PBEsol on HSE06 geometries run on Si, substitutional palladium impurity, charge +1, spin 1/2, about C3v symmetry, nucleus: Si with 4 Si at 2.34 to 2.37 Å, 6.1 Å from the atom with the most spin, mean of 3 alike (remark: the isotropic part lacks core polarization) finished: isotropic ²⁹Si hyperfine coupling a = -17.4 MHz, axial ²⁹Si hyperfine coupling b (A∥ = a + 2b) = -4.18 MHz